crystalline NbAlC2 on amorphous HfO2 with 2 O/nm² between them by r2SCAN meta-GGA (remark: a learned potential made the glass) → work function of the metal surface exposed by separating the interface 5.074 eV, ideal work of separation with unrelaxed surfaces 3.519 J m⁻²
Ag (001)–YF3 (010) interface by r²SCAN+rVV10 (remark: this method failed a lab check: a work of adhesion's change between two substrates) → work of separation 0.38 J m⁻², Wad (capped at 2γ_metal) 0.38 J m⁻², equilibrium contact angle 135 deg
Si0.375Ge0.625/Si0.9375Sn0.0625 heterostructure grown on Si(001) by HSE06 + spin-orbit coupling → CBM of Si0.9375Sn0.0625 relative to Si0.375Ge0.625 -0.250 eV, VBM of Si0.375Ge0.625 relative to Si0.9375Sn0.0625 0.403 eV, computed bandgap of Si0.375Ge0.625 0.693 eV, computed bandgap of Si0.9375Sn0.0625 0.846 eV
I4/mcm Ta2Ni(110) on R3m MoS2(0001) by r²SCAN+rVV10 (remark: this method failed a lab check: work of separation) → work of separation 1.92 J m⁻²
Mo (110)–β-gallia-structured Ga2O3 (010) interface by r²SCAN+rVV10 with HSE06 band edges (remark: the interface didn't stay intact) → electron Schottky barrier 0.31 eV
ZnCr2O4 (111)/Sc2O2S (0001) heterointerface by r²SCAN+rVV10 with HSE06 band edges → VBM of ZnCr2O4 relative to Sc2O2S -0.19 eV, CBM of ZnCr2O4 relative to Sc2O2S 0.82 eV
Sb2Se3 (100) contacted by V3Sb (110) by r²SCAN+rVV10 with HSE06 band edges (remark: this method failed a lab check: a barrier's change between two metals on one substrate) → electron Schottky barrier 0.69 eV, hole Schottky barrier 0.65 eV
Cmcm Fe3Al2Si4(001) on Pmc21 AlGaN2(010) [wurtzite (10-10)] by r²SCAN+rVV10 with HSE06 band edges (remark: this method failed a lab check: a barrier's change between two metals on one substrate) → electron Schottky barrier 2.06 eV, hole Schottky barrier 2.32 eV